1. LiCu<sub>5</sub>I<sub>6</sub> (P3m1): r2SCAN+rVV10 first-neighbor distance r(Cu–I) 2.57 angstrom, first-neighbor distance r(Li–I) 2.61 angstrom
2. Ba<sub>5</sub>Ag<sub>2</sub>F<sub>12</sub> (C2/m): r2SCAN effective mass of electrons 0.74 m_0